Calculated properties

r2SCAN meta-GGA gives the (101) surface of chalcopyrite zinc silicon diphosphide [I-42d, tetragonal] a surface energy of 1.05 J m-2.

r2SCAN+rVV10 gives the (010) surface of BeSiP2 [Pna21, orthorhombic] a surface energy of 1.21 J m-2.

r2SCAN meta-GGA gives the (211) surface of Sr3SiO5 [P4/ncc] a surface energy of 1.20 J m-2.

r2SCAN+U+rVV10 predicts that the (001) surface of MgFe2O4 (magnesium ferrite) [R-3m, rhombohedral] has a surface energy of 0.40 J m-2.

r2SCAN meta-GGA gives the (103) surface of Sr2SnGeO6 [I4/m, tetragonal] a surface energy of 1.22 J m-2.

r2SCAN meta-GGA gives the (201) surface of MgRhSn2 [Pnma, orthorhombic] a surface energy of 0.71 J m-2.

r2SCAN meta-GGA predicts that the (001) surface of BaIr2C [P4/mmm, tetragonal] has a surface energy of 0.78 J m-2.

r2SCAN meta-GGA predicts that the (4-3-11) surface of Y6Pt7Zn [R-3] has a surface energy of 1.18 J m-2.

r2SCAN meta-GGA predicts that the (11-2) surface of SrHf15O31 [P1, triclinic] has a surface energy of 1.37 J m-2.

r2SCAN meta-GGA gives the (111) surface of Ir2Si2O7 [C2/m] a surface energy of 1.29 J m-2.

r2SCAN meta-GGA predicts that the (01-12) surface of Li3Ti7Ir7Cu3Ga3Sb4 [R3, rhombohedral] (remark: may be polar) has a surface energy of 1.71 J m-2.

r2SCAN+rVV10 gives the (221) surface of SnGe7 [P-43m, cubic] a surface energy of 1.25 J m-2.

r2SCAN meta-GGA gives the (20-21) surface of Al4SiC4 [P63mc, hexagonal] (remark: may be polar) a surface energy of 1.85 J m-2.

r2SCAN meta-GGA predicts that the (33-1) surface of Mg3Se2S [Cc, monoclinic] has a surface energy of 0.58 J m-2.

r2SCAN meta-GGA gives the (110) surface of rock-salt MnN [Fm-3m] a surface energy of 1.43 J m-2.

r2SCAN meta-GGA predicts that the (101) surface of Li2O (lithia) [P42/mnm, tetragonal] has a surface energy of 0.92 J m-2.